Computed values

When Ga2Sn4BiAs (space group P1, No. 1) is calculated with PET-OMat-S (machine-learned potential), the bulk modulus is 37 GPa. We ran HSE06 on CdTaNi2 (space group P4/mmm, No. 123) and found that its bulk modulus is 143 GPa. We ran rev-vdW-DF2 on HfSeS4 (space group P2/m) and found that its bulk modulus is 37 GPa. We ran r2SCAN on CaCo2Sn2 (space group I4/mmm, No. 139) and found that its bulk modulus is 86 GPa. When CsCl-type CdLa is calculated with PBEsol, the bulk modulus is 50 GPa. We ran MACE-MPA-0 (machine-learned potential) on IrGe (space group Pnma, No. 62) and found that its bulk modulus is 168 GPa. When ScNi2Ga (space group Cmcm, No. 63) is calculated with MACE-MPA-0 (machine-learned potential), the bulk modulus is 115 GPa. When ZrCo3 (space group Pm-3m, No. 221) (keeping the ZrIr3 lattice) is calculated with PBEsol, the bulk modulus is 71 GPa. When Hf4AlC2Se (space group P-6m2, No. 187) is calculated with PET-MAD-S 1.6 (machine-learned potential), the bulk modulus is 140 GPa. When Ag2S3 (space group Fdd2, No. 43) is calculated with PBEsol, the bulk modulus is 25 GPa. We ran PET-MAD-S 1.6 (machine-learned potential) on K3LuH2F4 (space group C2/m, No. 12) and found that its bulk modulus is 28 GPa. We ran r2SCAN on Zr4Ga3Al (space group Pmm2, No. 25) and found that its bulk modulus is 119 GPa. We ran r2SCAN on RuPd3Ir2Si3 (space group Amm2) and found that its bulk modulus is 222 GPa. When In6AlAs2Sb5 (space group Cm) is calculated with SevenNet-0 (machine-learned potential), the bulk modulus is 40 GPa. We ran PBEsol on FrKNaSb (space group P-3m1, No. 164) and found that its bulk modulus is 11 GPa. We ran HSE06 on RhCu2Al4 (space group Cmmm) and found that its bulk modulus is 135 GPa. When CsRb3S2 (space group P-4m2, No. 115) is calculated with SevenNet-0 (machine-learned potential), the bulk modulus is 15 GPa. We ran r2SCAN on Ca5Pb4Al (space group P4/mmm, No. 123) and found that its bulk modulus is 39 GPa. We ran MACE-MPA-0 (machine-learned potential) on MnIr3Pd (space group Imm2) (remark: not the ground state) and found that its bulk modulus is 254 GPa. We ran PET-OMat-S (machine-learned potential) on Fe2InS2 (space group I4/mmm) and found that its bulk modulus is 48 GPa. When HfCr4Al3 (space group P4/mmm, No. 123) is calculated with rVV10, the bulk modulus is 131 GPa. We ran MACE-MPA-0 (machine-learned potential) on Cd5BeS3Te3 (space group Cm, No. 8) and found that its bulk modulus is 42 GPa. We ran PET-MAD-S 1.6 (machine-learned potential) on Pt3Au5 (space group Cmmm, No. 65) (remark: doubtful: it relaxed to a cell whose proportions differ from the given one's by over 8%) and found that its bulk modulus is 152 GPa. We ran PET-MAD-S 1.6 (machine-learned potential) on LiAg2BiCl6 (space group R3, No. 146) and found that its bulk modulus is 31 GPa. When SrPtTl6 (space group P4/mmm, No. 123) is calculated with MACE-MPA-0 (machine-learned potential) (remark: doubtful: it relaxed to a cell whose proportions differ from the given one's by over 8%), the bulk modulus is 25 GPa. When hcp La (space group P63/mmc) is calculated with HSE06, the bulk modulus is 25 GPa. In the lab, La (dhcp, P63/mmc) shows a bulk modulus of 24.3 GPa. When ScMn2Sn2 (space group I4/mmm, No. 139) is calculated with MACE-MPA-0 (machine-learned potential) (remark: not the ground state), the bulk modulus is 71 GPa. We ran HSE06 on Mo4Ir (space group I4/m, No. 87) and found that its bulk modulus is 301 GPa. We ran SevenNet-l3i5 (machine-learned potential) on NiCu5 (space group Cmmm, No. 65) (under an applied pressure of 5 GPa) and found that its bulk modulus is 188 GPa. We ran PBEsol on MoPdTe4 (space group P21/c, No. 14) and found that its bulk modulus is 97 GPa. We ran r2SCAN on MnPd2Pt9 (space group P4/mmm, No. 123) and found that its bulk modulus is 242 GPa. When Pt2Cu3 (space group I4/mmm, No. 139) is calculated with PBEsol, the bulk modulus is 212 GPa.